Simulation summary

formula & space group & system & functional & result \\
\hline
Ga2SbCl & P-6m2 & 2 GPa & rev-vdW-DF2 & relative change in volume ΔV/V0 -10.99 % \\
GdYO2 & R3m & +2% biaxial strain in the (0001) plane & revPBE & net magnetization 1.71 μB/atom \\
MnFePt6 & P4/mmm & keeping the MnFeNi6 lattice & BLYP & density of states within about 0.2 eV of the Fermi energy 0.918 states/eV per atom; spin polarisation of the electronic states near the Fermi level -9.28 %; maximum local spin moment 3.225 Bohr magnetons \\
SiGe5N8 & R-3m & - & HSE06@PBE & theoretical minimum direct band gap 3.414 eV \\